First-principles data

| compound | space group | case | method | volumetric strain [%] |
|---|---|---|---|---|
| Ta2Si4C5 | R-3m | at 4.5 GPa | rVV10 | -2.533 |
| GaAl2PAs2 | P3m1 | P = 1 GPa | PBEsol | -1.272 |